| Formula | Space group | System | Theory | Computed band gap E_g [eV] | lab value |
|---|---|---|---|---|---|
| C2H8MgN2O4S2 | P2_1/c, #14 | under an applied pressure of 4 GPa | r²SCAN+rVV10 | 4.51 | - |
| delafossite YCuO2 | R-3m, #166 | -2.4% (10-10) biaxial strain | DFT (LDA) | 2.49 | unstrained YCuO2 (phase not stated): optical gap = 3.5 eV |
| Hf6Co4Cu5Au | Amm2 | at 12 GPa | hybrid DFT (HSE06) | 0.00 | - |
| A15 Ta3Sn | - | - | r²SCAN+SOC | 0.00 | band gap = 0 eV (A15, a metal, no gap) |
| Cu9In2Ge | P4/mmm, #123 | -1% (110) biaxial strain | optB88-vdW | 0.00 | - |
| Na2ZnSiSe4 | I-4, #82 | under an applied pressure of 2 GPa | hybrid DFT (HSE06) | 3.35 | - |
| Ti3NbSiC2 | Cmcm | - | r²SCAN+SOC | 0.00 | - |
| SnB2ZrO6 | R-3, #148 | - | r²SCAN0 | 5.64 | - |
| cubic CsPbBr3 | Pm-3m, #221 | under uniaxial strain of +1% in the [110] direction | GW (G0W0@LDA) | 2.63 | - |
| Sn4GeSiC2 | Pm | - | hybrid DFT (HSE06) | 0.00 | - |
| TiHf2S3Se3 | R3 | - | TASK | 0.85 | - |
| CsGeBr3 | P4/mmm, #123 | - | hybrid DFT (HSE06) | 1.17 | - |
| PtTaNbTe6 | Cm, #8 | +3% biaxial strain parallel to (001), zero out-of-plane strain | HSE12s | 0.00 | - |
| Pb2KCuS2F2 | P-4m2, #115 | same cell size and shape as Pb2AgCuS2F2 | hybrid DFT (HSE06) | 2.40 | - |
| AlN | Fm-3m, #225 | under uniaxial strain of +0.75% in the [001] direction | hybrid DFT (HSE06) | 5.97 | unstrained AlN (P63mc): band gap = 6.02 eV (298 K, direct) |
| CaMg2Ir | Cmcm, #63 | +1% (001) biaxial strain | DFT (LDA) | 0.00 | - |